cobalt monosilicide (CoSi) (space group #198), unsupported 1.75-nm-thick nanosheet with (100) faces, made, 32-atomic-layer slab, both sides Co/Si-terminated and cleaved 0.87 Å above the next Co/Si plane, top side covered by an ordered N overlayer (5.2 atoms nm⁻²), at 300 K, current parallel to the more conductive in-plane <100> axis, atomic-sphere projection
functional: r2SCAN
remark: magnetic here, unlike the bulk, perhaps spuriously; functionals differ widely on its moments
relative contribution of atomic layer 6 from the top (silicon) to the ballistic conductance: 0.3 %
relative contribution of atomic layer 7 from the top (silicon) to the ballistic conductance: 0.4 %
relative contribution of atomic layer 8 from the top (cobalt) to the ballistic conductance: 7.0 %
relative contribution of atomic layer 9 from the top (cobalt) to the ballistic conductance: 6.1 %
relative contribution of atomic layer 10 from the top (silicon) to the ballistic conductance: 0.2 %
relative contribution of atomic layer 11 from the top (silicon) to the ballistic conductance: 0.2 %

ditantalum nitride (Ta2N) (space group #164), unsupported 0.98-nm-thick nanosheet with (0001) faces, made, atomic layers: 6, termination: Ta on N (both surfaces), as-cut outer layer spacing: 1.26 Å, temperature: 300 K, current direction: [11-20], projection: atomic spheres
functional: r2SCAN
relative contribution of atomic layer 1 from the top (tantalum) to the ballistic conductance: 22.3 %
relative contribution of atomic layer 2 from the top (nitrogen) to the ballistic conductance: 5.4 %
relative contribution of atomic layer 3 from the top (tantalum) to the ballistic conductance: 22.4 %
relative contribution of atomic layer 4 from the top (tantalum) to the ballistic conductance: 22.3 %
relative contribution of atomic layer 5 from the top (nitrogen) to the ballistic conductance: 5.4 %
relative contribution of atomic layer 6 from the top (tantalum) to the ballistic conductance: 22.2 %

molybdenum disilicide (MoSi2) (space group #139), unsupported 1.19-nm-thick nanosheet with (101) faces, made, conduction along [010] at 300 K, partitioned by atomic-sphere projection weights, slab of 12 atomic layers cleaved to leave Si 0.99 Å above the underlying Mo plane on each face, ordered array of 7.4 O adatoms per nm² on the upper face
functional: r2SCAN
relative contribution of atomic layer 12 from the top (silicon) to the ballistic conductance: 3.5 %

AlPt (space group #198), unsupported 0.73-nm-thick nanosheet with (100) faces, made, N = 6 layers, Al/Pt-terminated both sides, cleaved 0.92 Å above the next Al/Pt layer, H coverage 4.2 atoms/nm² (ordered, top face only), T = 300 K, current along the poorer-conducting in-plane <100> axis, resolved by projection on atomic spheres
functional: r2SCAN
relative contribution of atomic layer 6 from the top (aluminum and platinum) to the ballistic conductance: 17.8 %

tantalum disilicide (TaSi2) (space group #180), unsupported 1.31-nm-thick nanosheet with (0001) faces, made, 6 atomic layers thick, [11-20] transport at 300 K, states projected onto atom-centered spheres
functional: r2SCAN
relative contribution of atomic layer 1 from the top (tantalum and silicon) to the ballistic conductance: 27.3 %
relative contribution of atomic layer 2 from the top (tantalum and silicon) to the ballistic conductance: 12.1 %
relative contribution of atomic layer 3 from the top (tantalum and silicon) to the ballistic conductance: 11.6 %
relative contribution of atomic layer 4 from the top (tantalum and silicon) to the ballistic conductance: 8.1 %
relative contribution of atomic layer 5 from the top (tantalum and silicon) to the ballistic conductance: 12.6 %
relative contribution of atomic layer 6 from the top (tantalum and silicon) to the ballistic conductance: 28.4 %

hafnium disilicide (HfSi2) (space group #63), unsupported 3.89-nm-thick nanosheet with (010) faces, made, atomic layers: 26, termination: Si on Hf (both surfaces), as-cut outer layer spacing: 2.10 Å, temperature: 300 K, current direction: [001], projection: atomic spheres
functional: r2SCAN
relative contribution of atomic layer 7 from the top (hafnium) to the ballistic conductance: 5.1 %
relative contribution of atomic layer 8 from the top (silicon) to the ballistic conductance: 1.1 %
relative contribution of atomic layer 9 from the top (silicon) to the ballistic conductance: 1.1 %
relative contribution of atomic layer 10 from the top (hafnium) to the ballistic conductance: 5.6 %
relative contribution of atomic layer 11 from the top (silicon) to the ballistic conductance: 2.8 %
relative contribution of atomic layer 12 from the top (hafnium) to the ballistic conductance: 6.0 %

nickel monosilicide (NiSi) (space group #62), unsupported 1.11-nm-thick nanosheet with (001) faces, made, conduction along [010] at 300 K, partitioned by atomic-sphere projection weights, slab of 16 atomic layers cleaved to leave Si 0.59 Å above the underlying Ni plane on each face, ordered array of 5.9 H adatoms per nm² on the upper face
functional: r2SCAN
relative contribution of atomic layer 12 from the top (silicon) to the ballistic conductance: 2.3 %
relative contribution of atomic layer 13 from the top (silicon) to the ballistic conductance: 2.5 %
relative contribution of atomic layer 14 from the top (nickel) to the ballistic conductance: 9.9 %
relative contribution of atomic layer 15 from the top (nickel) to the ballistic conductance: 13.6 %
relative contribution of atomic layer 16 from the top (silicon) to the ballistic conductance: 5.3 %

Al3Os2 (space group #139), freestanding [100]-oriented nanowire, 1.06 nm in diameter,, 20-atom Al12Os8 repeat unit, axial transport at 300 K, atomic-sphere projection
functional: r2SCAN
remark: magnetic here, unlike the bulk, perhaps spuriously; functionals differ widely on its moments
G_undercoordinated/G_total (ballistic): 93.0 %